TM gives orthorhombic Bi3 Sc4 Te1 [Cmmm, no. 65] (remark: doubtful: it includes the strain energy of another functional's geometry) an E_f of -0.84 eV atom⁻¹.

r2SCAN meta-GGA predicts that monoclinic Hg1 Mg1 Se3 Te1 Zn2 [Cm, no. 8] (Cm-ordered, unlike-pair fraction 50%) has a theoretical bandgap of 1.26 eV.

HSE06 hybrid DFT predicts that triclinic C9 Fe3 O9 Te2 [P-1, no. 2] has an electron band mass of 4.93 m_e.

r2SCAN meta-GGA predicts that monoclinic Cu3 In2 Sb3 Sn1 [Cm, no. 8] (uniaxial strain ε = -3% along [010]) has a lattice constant a of 15.64 Å, a lattice constant b of 4.344 Å, a cell length c of 6.437 Å, a ρ of 7.453 g/cc, a mean distance to the closest neighbouring atom of 2.736 Å and a maximum first-shell bond length around copper of 2.985 Å.

r²SCAN+D3(BJ) gives C6Al2Cl10N2S4 [P-1] (at 2 GPa) a hole effective mass (harmonic mean over directions) of 3.391 m_e.

DFT-LDA predicts that LaWO4 [Cmmm] has an E_f of -2.83 eV atom⁻¹.

r2SCAN meta-GGA predicts that Cu2HgSiSSe3 [Cm] has a lowest optical-branch frequency at the BZ center (negative for an imaginary mode) of 33.39 cm-1.

PET-OMat-S+D3(BJ) (machine-learned potential) gives trigonal Ge3 Ni1 Pt2 Ti3 [P3m1, no. 156] a c44 of 62.11 GPa, a ν (Hill average) of 0.316, a longitudinal sound velocity vl (polycrystalline) of 5.215 km s⁻¹, a polycrystalline shear wave velocity of 2.706 km s⁻¹ and a Debye characteristic temperature from elastic data of 354.4 K.

HSEsol predicts that Ga2CS [I-42d] (on the lattice of Al2CS) has a theoretical bandgap of 2.34 eV.

RPA@PBEsol predicts that cubic Ir1 Mo1 Nb1 Ru1 [F-43m, no. 216] (remark: doubtful: it includes the strain energy of another functional's geometry) has an E_f of 0.06 eV atom⁻¹.

r2SCAN meta-GGA gives tetragonal Ag6 Ca1 Sn2 [P4/mmm, no. 123] (fixed SrAg6Sn2 cell) a theoretical bandgap of 0.00 eV.

DFT (PBEsol) predicts that cubic C4 Cu1 In1 N4 [P-43m, no. 215] has an electron band mass of 2.14 m_e.

PET-OMAD-S (machine-learned potential) predicts that orthorhombic Hg3 Mg1 S4 [Amm2, no. 38] has an incompressibility of 57 GPa.

vdW-DF3-opt2 predicts that InAl4Sb2As3 [I-4m2] has an average volume per atom of 26.6 Å^3/atom.

r2SCAN meta-GGA predicts that tetragonal Nb3 Ta5 [P4/mmm, no. 123] (fixed V3Ta5 cell) has a mean distance to the closest neighbouring atom of 2.762 Å and an avg. NN distance at the Nb site (8 neighbors) of 2.764 Å.

r2SCAN meta-GGA predicts that cubic Mo1 Si1 [P213, no. 198] has an incompressibility of 224 GPa.

DFT (PBEsol) gives Mg4Ga2N [I41/amd] a theoretical bandgap of 0.00 eV.

r2SCAN meta-GGA gives hexagonal C1 Hf1 Ta2 [P63/mmc, no. 194] (under 15 GPa) an average volume per atom of 14.9 Å^3/atom.

rev-vdW-DF2 gives LaH2Cl [R-3m] a lowest optical-branch frequency at the BZ center (negative for an imaginary mode) of 48.41 cm-1.

DFT-LDA predicts that trigonal Ge1 Hf1 Se6 Zr1 [P3m1, no. 156] has a theoretical bandgap of 0.00 eV.

r2SCAN meta-GGA predicts that tetragonal Bi1 Pd6 Zr1 [P4/mmm, no. 123] has an E_f of -0.53 eV atom⁻¹.

r2SCAN meta-GGA predicts that orthorhombic B2 Cr1 V1 [Amm2, no. 38] ((001) in-plane biaxial strain of +1.5%) has an average volume per atom of 8.8 Å^3/atom.

HSE06 hybrid DFT predicts that monoclinic Ba2 Ir1 O4 [P2/m, no. 10] has a magnetic moment per atom of 0.14 μ_B/atom.

r2SCAN meta-GGA predicts that cubic Ag1 Cl6 Rb2 Rh1 [Fm-3m, no. 225] has an electron band mass of 0.46 m_e.

DFT-LDA predicts that Sr2HfPt4Ga3 [P-4m2] has an E_f of -0.87 eV atom⁻¹.

DFT (PBEsol) gives Au9Zn2Cu [Cmmm] an incompressibility of 162 GPa.

HSE06 hybrid DFT gives Ba2GaO3Br [P4/nmm] (at 6 GPa) a ΔV/V0 of -11.13 %.

HSE06+D3(BJ) gives orthorhombic O3 Zr1 [Cmcm, no. 63] (under 4.5 GPa) a theoretical bandgap of 4.93 eV.

PET-OMat-S (machine-learned potential) predicts that tetragonal Co1 V8 [I4/mmm, no. 139] (remark: without LO-TO splitting) has a highest Γ-point phonon frequency of 298 cm-1.

HSE06+D3(BJ) gives BiVSe4 [C2/m] a magnetic moment per atom of 0.13 μ_B/atom.

DFT (PBEsol) gives tetragonal Nb12 Ta2 Ti1 [I4/m, no. 87] (-2.25% strain along the [001] axis, no transverse cell relaxation) a DOS near EF (about ±0.4 eV) of 1.370 states/eV per atom, an E(ε) − E(0) of 7.352 meV atom⁻¹ and a tension-positive uniaxial stress of -6.191 GPa.

SevenNet-l3i5 (machine-learned potential) predicts that orthorhombic C1 Hf2 Pd1 [Cmcm, no. 63] has an E_f of -0.81 eV atom⁻¹.